Simulation summary

KNaCoO3 (P21, no. 4) / r²SCAN+U / magnetic moment 0.00 μB per atom
RbKNb2O6 (R3m) / r²SCANh / calculated band gap 3.74 eV